First-principles data

Zr5GaBi3 (P63/mcm) by r2SCAN meta-GGA → (ρλ)_max (worst transport axis) 41.0 ×10⁻¹⁶ Ω m²
NiMnTe4 (nickel manganese telluride) (#10) by r²SCAN+rVV10 → (ρλ)_max (worst transport axis) 20.6 ×10⁻¹⁶ Ω m², transport spin polarization 57 %